Calculated properties

We ran DFT (r2SCAN) on Ag4RuSc5 (space group P4/mmm, #123) and found that its formation energy per atom is -0.4 eV/atom.

We ran DFT (LDA) on Mg2PbSe2Te (space group Immm, #71) (remark: doubtful: it includes the strain energy of another functional's geometry) and found that its formation energy per atom is -0.9 eV/atom.

When AlTeS (space group P2_1/c, #14) is calculated with DFT (r2SCAN), the formation energy per atom is -0.7 eV/atom.

When Mo3Hf2N4 (space group P-3m1, #164) is calculated with rVV10 (remark: doubtful: it includes the strain energy of another functional's geometry), the formation energy per atom is -0.8 eV/atom.

We ran hybrid DFT (HSE06) on Cd2HgZnTe4 (space group Cm) and found that its formation energy per atom is -0.5 eV/atom.

When In2Sr4P (space group I4_1/amd, #141) is calculated with SOGGA (remark: doubtful: it includes the strain energy of another functional's geometry), the formation energy per atom is -0.5 eV/atom.

When PbSnIn2Pd8Sb4 (space group Cmmm, #65) is calculated with SevenNet-l3i5 (machine-learned potential), the formation energy per atom is -0.3 eV/atom.

We ran rMS-RPBEl on GaAlIn2P2As2 (space group Ima2, #46) (remark: doubtful: it includes the strain energy of another functional's geometry) and found that its formation energy per atom is -0.3 eV/atom.